Simulation summary

(001) KTiTaO5 surface in No. 62
functional: r²SCAN
surface energy: 0.33 J/m²

(101) Nb3C2 surface in No. 12
functional: r²SCAN
surface energy: 2.25 J/m²

CaHo2ZrN4 in Fmm2, (010) surface
functional: r²SCAN
surface energy: 1.21 J/m²

(102) Pd5B surface in No. 14
functional: RPBE
surface energy: 1.20 J/m²

(210) A15 V3Ge surface in No. 223
functional: r²SCAN
surface energy: 2.29 J/m²

(001) KAg23S8F8 surface in No. 1
functional: r²SCAN
surface energy: 0.28 J/m²

(120) K2Ag2SnSe4 surface in No. 13
functional: r2SCAN+rVV10
surface energy: 0.43 J/m²

BaLa2ZnS5 in I4/mcm, (112) surface
functional: r2SCAN+rVV10
remark: may be polar
surface energy: 1.04 J/m²